With PBE, we obtain for Na3PSe4 [I-43m, no. 217] (using the Na3SbSe4 cell parameters) a total (electronic + ionic) dielectric constant of 17.1.

With PET-MAD-S 1.6 (machine-learned potential), we obtain for ordered InCl0.75Br0.25 [P4/mmm, no. 123] (pressurized to 1.5 GPa) an average volume per atom of 27.2 Å³/atom.

Calculations on TiFeTe [F-43m, no. 216] with MACE-MPA-0 (machine-learned potential) yield an average volume per atom of 16.3 Å³/atom.

With r2SCAN, we obtain for CSiO4 [P-6m2, no. 187] a ρ_calc of 2.174 g/cm3, a mean NN distance of 1.420 Å, a lattice constant a of 4.825 Å, a length of lattice vector c of 7.887 Å and an average distance from the C site to its 4 nearest neighbors of 1.362 Å.

Calculations on L12 AuAg3 [Pm-3m] with PET-OMAD-S (machine-learned potential) yield a Hill shear modulus of 41.59 GPa, an aggregate Young's modulus Y (VRH) of 112.1 GPa, an elastic constant C11 of 161.5 GPa, an elastic constant C12 of 103.4 GPa, an elastic constant C44 of 52.93 GPa and a Poisson's ratio from the Hill-averaged bulk and shear moduli of 0.348.

Calculations on MnCoPdNi [Pmmm, no. 47] (-3% biaxial strain parallel to (100), zero out-of-plane strain) with LDA yield a magnetization M of 1.18 μB per atom.

Calculations on rock-salt AgBr [Fm-3m, no. 225] (under biaxial strain of -0.5% in the (111) plane) with PBEsol yield a lowest q = 0 optical phonon frequency ν_opt (minus sign if imaginary) of 87.16 cm-1.

With PBEsol, we obtain for BaMgSi [P4/nmm, no. 129] a density of states within about 0.2 eV of the Fermi energy of 0.125 states/eV per atom, a Hill shear modulus of 25.14 GPa, an aggregate Young's modulus Y (VRH) of 61.61 GPa, an elastic constant C11 of 80.49 GPa, an elastic constant C12 of 10.84 GPa and an elastic constant C13 of 23.71 GPa.

With SevenNet-l3i5 (machine-learned potential), we obtain for W3CrO12 [Pmm2, no. 25] an average volume per atom of 14.1 Å³/atom.

With HSE06@PBE, we obtain for ordered Hf0.5Zr0.5O2 [P-4m2, no. 115] (under biaxial strain of -1.6% in the (001) plane) a calculated band gap of 6.41 eV.

In experiments on SbI3 (R-3), a = 7.5, c = 20.93 Å (DO5) and the density is 4.917 g/cm³ (hexagonal, 290 K). With PBE+D3(BJ), we obtain for rhombohedral SbI3 a lattice constant a of 7.387 Å, a length of lattice vector c of 20.47 Å, a ρ_calc of 5.175 g/cm3, a mean NN distance of 3.017 Å, a d_min(I–first shell) of 3.017 Å and a d_max from I to its first coordination shell of 3.049 Å.

With PBEsol, we obtain for InGaAlN3 [Cm] an average volume per atom of 12.3 Å³/atom.

In experiments on unstrained MnAu2 (tetragonal, I4/mmm), the saturation moment per atom is 1.16 μB (in a saturating field, field-induced ferromagnetic state, extrapolated to infinite field and 0 K, magnetization). Calculations on MnAu2 [I4/mmm] (+0.8% biaxial strain in the (001) plane) with rSCAN yield a magnetization M of 1.41 μB per atom.

With LDA, we obtain for HfW [Pm-3m] (+2.4% biaxial strain in the (110) plane) an average volume per atom of 17.8 Å³/atom.

Calculations on ordered WSe0.75Te1.25 [Pm, no. 6] (under biaxial strain of +0.5% in the (001) plane) with r2SCAN+D3(BJ) yield a lattice constant a of 6.158 Å, a lattice parameter b of 3.442 Å, a length of lattice vector c of 13.74 Å, a ρ_calc of 9.182 g/cm3, a mean NN distance of 2.656 Å and a d_min(W–first shell) of 2.530 Å.

With LDA, we obtain for SrAl4 [I4/mmm, no. 139] (under biaxial strain of -0.8% in the (100) plane) an average volume per atom of 21.0 Å³/atom.